DFT results

- CrFeSe₂ (P4̄m2): rVV10 (remark: not the ground state) density of electronic states g(E) within roughly 0.2 eV on either side of the Fermi level 0.485 states/eV per atom, average band velocity magnitude at EF 2.860 10⁵ m/s, spin polarization around the Fermi energy 12.53 %, G_VRH 23.41 GPa, Hill-averaged Young's modulus 59.34 GPa, elastic stiffness constant C11 97.04 GPa
- Ra₂ZnSeO₆ (Fm3̄m), constrained to the Ra₂ZnTeO₆ lattice: LDA density of electronic states g(E) within roughly 0.2 eV on either side of the Fermi level 0.492 states/eV per atom
- FeRuRhGe (F4̄3m): PBEsol+SOC density of electronic states g(E) within roughly 0.2 eV on either side of the Fermi level 0.805 states/eV per atom, largest atomic spin magnetic moment 3.000 μ_B, maximum on-site orbital magnetic moment (absolute value) 0.080 μ_B
- Sb₂GaN₂As (P3m1), constrained to the In₂GaN₂As lattice: MS-B86bl density of electronic states g(E) within roughly 0.2 eV on either side of the Fermi level 0.374 states/eV per atom
- Zr₆AgIn (Pm3̄): r2SCAN+SOC density of electronic states g(E) within roughly 0.2 eV on either side of the Fermi level 0.894 states/eV per atom
- ZrTi2Al4 (I4/mmm): r2SCAN+rVV10 density of electronic states g(E) within roughly 0.2 eV on either side of the Fermi level 0.680 states/eV per atom
- Au5Cu (P4/mmm): WC density of electronic states g(E) within roughly 0.2 eV on either side of the Fermi level 0.276 states/eV per atom
- CaPdRhP₂ (I4̄m2): SG4 density of electronic states g(E) within roughly 0.2 eV on either side of the Fermi level 0.495 states/eV per atom
- MoV₂S₆ (R3̄): rVV10+SOC density of electronic states g(E) within roughly 0.2 eV on either side of the Fermi level 0.630 states/eV per atom
- Ag2SiSn (P4/mmm): HISS density of electronic states g(E) within roughly 0.2 eV on either side of the Fermi level 0.296 states/eV per atom
- TiRhCuGa (F4̄3m), ε_biax = -1.2% in the (111) plane: LDA density of electronic states g(E) within roughly 0.2 eV on either side of the Fermi level 0.810 states/eV per atom, average band velocity magnitude at EF 2.780 10⁵ m/s
- Hf2Co (P-3m1), on the lattice of Hf2Ru: PBEsol density of electronic states g(E) within roughly 0.2 eV on either side of the Fermi level 1.445 states/eV per atom